antimonselite (antimony(III) selenide), sheet, 2 monolayers / r²SCAN+D4 / calculated smallest direct gap 1.116 eV [measured: bulk Sb2Se3 (orthorhombic, Pnma): smallest direct gap 1.17 eV (298 K)]